Computed values

reaction Si3H8* → SiH3SiHSiH3* + H* on Si-terminated NbSi2(10-12) precovered with 7.8 CH3O per nm², A = 1.53 nm² | r2SCAN+rVV10//rev-vdW-DF2 (remark: not checked against measurements; the surface itself rearranges; an adsorbed state may be short-lived; it may split as it lands; the layer rearranges into a higher form than its reference, and a lower one may exist) | reaction energy (each species adsorbed separately): 0.67 eV
elementary step CH3C(CH3)OH* + * → CH3C(CH3)O* + H* on Pt(111) | RPBE//rev-vdW-DF2 (remark: not checked against measurements) | reaction energy (each species adsorbed separately): -0.08 eV
(110) surface of silicon with every outermost atom terminated by a single hydrogen atom, etch step (*Si)(*SiH)2SiI + I2(g) → (*SiH)2SiI2 + *SiI (I2 breaking the Si-Si back bond), in-plane cell area of 1.25 nm² | HSE06-D3(BJ)//r2SCAN+rVV10 (remark: not checked against measurements; a ligand bridges two atoms, which the equation doesn't show; other bonds change too) | reaction energy (from the separated reactants to the product): 0.54 eV
surface reaction SiFN(CH3)2(a) → SiN(CH3)2(a) + F(a) on the Si termination of HfSi(210) (unit cell axes b < c < a) | r2SCAN+rVV10//rev-vdW-DF2 (remark: not checked against measurements) | reaction energy (each species adsorbed separately): -0.03 eV
the reaction CH3CH2OH* → CH3CH2O* + H* on Rh(111) precovered with 1.9 acac per nm², 1.57 nm² cell, acac: acetylacetonate | rev-vdW-DF2 (remark: not checked against measurements) | reaction energy (each species adsorbed separately): 0.15 eV
reaction Mo((CH3)3CN)(N(CH3)2)2* → Mo((CH3)3CN)(N(CH3)2)* + N(CH3)2* on Si-terminated Mo5Si3(110) | optB88-vdW//rev-vdW-DF2 (remark: this method puts whole depositions too far uphill; a ligand is bound by another atom than usual) | reaction energy (each species adsorbed separately): -1.26 eV
α-cristobalite SiO2(101) with 4.9 single silanols per nm², reaction O-AlMeCl* + OH → O-AlCl(OH)* + Me (ligand's substitution by a radical; following O-H* + AlMe2Cl → O-AlMeCl* + CH4; the grafted Al is bonded to one O and one OH of the surface), 1.63 nm² cell | ωB97M-V//r2SCAN+rVV10 (remark: not checked against measurements) | reaction energy (from the separated reactants to the separated products): -1.87 eV | reaction energy (from the separated reactants to the separated products, at the best site found): -2.06 eV | reaction energy (from the separated reactants to the adsorbed products, before desorption): -1.99 eV | desorption energy of the gaseous product: 0.12 eV
HCN(ads) → CN(ads) + H(ads) on Al/Cu-terminated θ-CuAl2(101) | optB88-vdW//rev-vdW-DF2 (remark: not checked against measurements) | reaction energy (each species adsorbed separately): 0.42 eV
Ti(0001) with 0.8 I/nm² on the terrace, etch step *Ti + *I → TiI(g) (the Ti is an adatom, and takes I from the terrace), cell area 1.19 nm² | r2SCAN+rVV10 (remark: not checked against measurements; r2SCAN+rVV10's magnetism here may be an artefact) | reaction energy (to the adsorbed products, before desorption): -0.12 eV
the reaction NO* → N* + O* on Al/Ru-terminated RuAl(110) | optB88-vdW//rev-vdW-DF2 (remark: not checked against measurements) | reaction energy (each species adsorbed separately): -2.27 eV
β-Si3N4(0001) substrate with reactive-site densities of 6.0 NH2/nm² and 6.0 NH/nm², reaction N-SiH(NMe2)2* + NH2 → N-SiH(NH2)(NMe2)* + NMe2 (ligand's substitution by a radical; following N-H* + SiH(NMe2)3 → N-SiH(NMe2)2* + HNMe2; the grafted Si is bonded to one NH of the surface), surface supercell of 1.50 nm² | HSE06-D3(BJ)//r2SCAN+rVV10 with a ωB97M-V cluster correction (remark: not checked against measurements) | reaction energy (from the separated reactants to the separated products): -0.55 eV | reaction energy (from the separated reactants to the adsorbed products, before desorption): -0.95 eV | desorption energy of the gaseous product: 0.40 eV
otherwise clean AlN(10-10) surface, reaction Mg(C5H5)2(g) + NH2* → NH(MgC5H5)* + C5H6(g) (exchange with a surface group; the two bonds swap partners) at a surface Al atom, next to an H-covered N atom, in-plane cell area 1.23 nm² | r2SCAN+rVV10 (remark: not checked against measurements) | reaction energy (from the separated reactants to the separated products): 0.79 eV | reaction energy (from the separated reactants to the adsorbed products, before desorption): -0.50 eV | desorption energy of the gaseous product: 1.29 eV
Mo3Si(110) surface reaction Si3H8* → SiH3SiH2SiH2* + H* (Si-terminated slab, 8.9 at./nm² of preadsorbed Si), A = 1.35 nm² | optB88-vdW//rev-vdW-DF2 (remark: not checked against measurements) | reaction energy (each species adsorbed separately): -0.70 eV
Ni(CO)4* dissociation to Ni(CO)3* and CO* on the Si-terminated NiSi2(111) surface at a precoverage of 15.6 Ni nm⁻², A = 1.15 nm² | r2SCAN+rVV10//rev-vdW-DF2 (remark: this method puts whole depositions too far uphill; an adsorbed state may be short-lived; it may split as it lands) | reaction energy (each species adsorbed separately): -2.89 eV
otherwise H-terminated Ge(001)-(2×1), reaction SiH2CH3* + H* → SiH2* + CH4(g) (elimination from an adsorbed fragment; the group's CH3 leaves with the other site's H) at the two atoms of one dimer (Ge-SiH2CH3 and Ge-H), surface supercell of 2.56 nm² | HSE06-D3(BJ)//r2SCAN+rVV10 (remark: not checked against measurements; the path's product lies well above the lowest) | reaction energy (to the separated products): 1.58 eV | reaction energy (to the adsorbed products, before desorption): 1.44 eV | desorption energy of the gaseous product: 0.15 eV
dissociation step MoP(PF3)2(ad) → MoP(PF3)(ad) + PF3(ad) on β-Mo2N(001) with mixed Mo/N termination | rev-vdW-DF2 (remark: this method puts whole depositions too far uphill) | reaction energy (each species adsorbed separately): -0.04 eV